DD-RSH-CAM gives Ir on Mo's site in 2H-MoTe2 (space group P63/mmc) an emission linewidth at 300 K for hole capture by the -1 charge state of 0.18 eV.
HISS + one-dimensional multiphonon theory with HSE06 coupling gives P on Si's site next to interstitial H in alpha-quartz SiO2 (space group P3221) (net spin 1 μB at charge +1 and 0 μB at charge 0, in a metastable form at charge 0) (remark: it has rearranged away from the named sites; one charge is never the lowest (negative U); one vibration describes it poorly; depends on where the coupling is taken; such values missed their lab check badly, and real capture can be far faster) a hole-capture cross section of the 0 charge state at 300 K, direct multiphonon process of 2.1e-20 cm².
r²SCAN gives an O atom (bonded to 2 In, 1 Ga and 1 Zn; 3.38 Å from the defect) at interstitial H (charge -1; as a hydroxyl; nearest metals Zn at 2.6 Å, In at 2.8 Å, Ga at 2.8 Å, In at 2.8 Å and Zn at 2.9 Å) in amorphous multicomponent oxide with In, Ga and Zn cations in a mole ratio of 3:1:2 (remark: such values missed their lab check; a learned potential made the glass; it may ionize in a larger cell; metals trap two of the electrons, and in HSE06 such forms are almost never as stable as charge +1) a ¹⁷O quadrupole coupling C_Q (eQV_zz/h) of -1.72 MHz and an electric field gradient asymmetry parameter of 0.52.
r2SCAN on HSE06 geometries gives F on O's site next to La on Hf's site in monoclinic HfO2 (space group P21/c) (charge -1, spin 1/2, on the O site with 3 Hf at a mean 2.08 Å, about C1 symmetry, nucleus: O with 4 Hf at 2.12 to 2.29 Å, 2.12 Å from the atom with the most spin) (remark: this charge is never the stable one; in a test radical the isotropic part was over 25% off the all-electron value) a ¹⁷O isotropic hyperfine coupling constant of -9.40 MHz and a ¹⁷O anisotropic hfi parameter (A∥ − a)/2 of -7.01 MHz.
LAK on r2SCAN geometries gives a Zn atom (bonded to 4 O; 2.63 Å from the defect) at an O vacancy holding one H (charge -1; as H on metal; the missing O was bonded to 1 In and 2 Ga; nearest metals Ga at 1.7 Å, Ga at 1.8 Å, In at 2.4 Å, Zn at 2.8 Å and Zn at 3.2 Å) in amorphous-phase InGaZnO4 (remark: such values missed their lab check; a learned potential made the glass; metals trap two of the electrons, and in HSE06 such forms are almost never as stable as charge +1; the sign means little, as η is near 1) a nuclear quadrupole coupling constant C_Q of ⁶⁷Zn of -28.2 MHz.
ωB97X-D3(BJ) predicts that the gas-phase abstraction Ni(tmeda)Cl2 + O → Ni(CH3N(CH2)CH2CH2N(CH3)CH3)Cl2 + OH (tmeda: tetramethylethylenediamine) (remark: spin-contaminated) has a molar reaction entropy Δ_rS at T = 298 K and p = 1 bar of 23.0 J/(mol K) and a ΔZPE of reaction of -10.9 kJ mol⁻¹.
r2SCAN+rVV10//rev-vdW-DF2 predicts that the reaction HCOOH* + O* → HCOO* + OH* on Mo(110) precovered with 6.2 O per nm² (1.12 nm² cell) (remark: not checked against measurements) has an energy change of the surface reaction, each species adsorbed on its own of -0.32 eV.
r2SCAN+rVV10 gives Hf0.5Zr0.5O2 in the tetragonal P42/nmc structure with Sr replacing 3.12% of the cations, charge-balanced by vacancies on 1.56% of the O sites (in-plane lattice fixed to the polar phase's (111) plane at -2% biaxial strain, most stable orientation of this phase, one Zr16Hf15SrO63 special quasirandom structure) (remark: this method missed its lab check; the tetragonal cell is distorted, and is tetragonal only on average) a relative energy (polar Pca2_1 film = 0) of 14.2 meV per formula unit.
rev-vdW-DF2 predicts that the reaction Al(N(CH3)3)* → Al* + N(CH3)3* on Al-terminated NiAl(100) (remark: this method missed its lab check) has an activation barrier relative to the adsorbed reactant of 0.87 eV.
ωB97M-V/SMD//B3LYP-D4 predicts that the oxidation of the Ge-Si bond in the SiGe cluster model Ge(GeH3)(SiH3)(OH)-SiH3 by aqueous peracetic acid (extra explicit H2O: 3, etchant: 1 mol/L, reaction type: multistep oxidation) (remark: this method missed its lab check; the vibrations don't confirm a saddle) has a TS1 electronic energy relative to the free reactants (Si-O bond forms) of 9.7 kJ mol⁻¹.
transition-state theory on HSE06-D3(BJ)//r2SCAN+rVV10 predicts that the etch step CH2F2(g) → CH2F (on 1 O and 1 Zr) + F (on 2 Zr), with the surface's Zr-O parted (CH2F2 breaking its C-F bond) on bare m-ZrO2(001) surface (1.07 nm² surface cell) (remark: not checked against measurements; the surface is metastable, as it has a lower form) has a log10 of the reaction rate per free site (s⁻¹) from the gas at 1 Torr and 25 °C of -10.4, a log10 of the reaction rate per free site (s⁻¹) from the gas at 1 Torr and 250 °C of -5.4, a log10 of the reaction rate per free site (s⁻¹) from the gas at 1 Torr and 600 °C of -2.4, a log10 of the first-order rate constant in s⁻¹ for reaction of the adsorbed reactant at 25 °C of -9.0, a log10 of the first-order rate constant in s⁻¹ for reaction of the adsorbed reactant at 250 °C of 0.2 and a log10 of the first-order rate constant in s⁻¹ for reaction of the adsorbed reactant at 600 °C of 5.1.
PBEsol ΔSCF on HSE06 geometries gives an O atom (bonded to 2 Si at 1.61 to 1.70 Å with an angle of 160°; 1.7 Å from the defect's centre; at the Si/SiO2 interface at the channel's lower face) at a Si dangling bond (backed by two Si and one O) (charge -1; 0.1 Å into the Si from the Si/SiO2 interface at the channel's lower face) in a stack of Hf0.5Zr0.5O2-on-SiO2 dielectric stack on the (001) surface of silicon (remark: atoms' shifts narrowly missed their lab check; one small model of the interface) an O 1s CLS vs. the same atom with the defect absent of -0.91 eV, an O 1s chemical shift due to initial-state effects, relative to the same atom in the defect-free system of -0.68 eV and an O 1s ΔBE, final-state part (with defect minus without, same atom) of -0.23 eV.